Computed values

hexagonal Hf₃Pt intermetallic (P6₃/mmc), at 2.5 gigapascals | GGA-PBEsol | computed band gap: 0.0 eV
rhombohedral Cd₅SSe₄ (R3m) | HSE | computed band gap: 1.6 eV
Rb4VS4 (P-43m) | revPBE | computed band gap: 0.0 eV
tetragonal calcium mercury antimonide CaHg₂Sb₂ (I4/mmm) | GGA-PBEsol | computed band gap: 0.0 eV
GeBiSbTe4, sheet, +3% uniaxial strain along a shortest lattice vector | GGA-PBEsol | computed band gap: 0.2 eV
trigonal Mo₂S₂SeTe (P3m1), under biaxial strain of -3% in the (0001) plane | HSE | computed band gap: 1.0 eV
pseudobrookite-type MgTi₂O₅, +4.5% [010]/[001] shear strain | GFN1-xTB (tight binding) | computed band gap: 1.8 eV; vs experiment: unstrained MgTi2O5 (pseudobrookite, Cmcm): band gap = 3.4 eV
hexagonal zirconium tantalum aluminum carbide ZrTaAlC (P6̄m2) | LDA | computed band gap: 0.0 eV
LiBeP (P4/nmm) | GW (G₀W₀@LDA) | computed band gap: 2.1 eV
rhombohedral hafnium zirconium titanium nitride HfZr₂Ti₂N₅ (R3̄m), [0001] axis strained uniaxially by +2% | GGA-PBEsol | computed band gap: 0.0 eV
rhombohedral indium scandium zinc oxide InScZnO₄ (R3m) | HSE | computed band gap: 3.6 eV
triclinic hafnium zirconium oxide Hf₃ZrO₈ (P1) | PBE0@PBE | computed band gap: 6.8 eV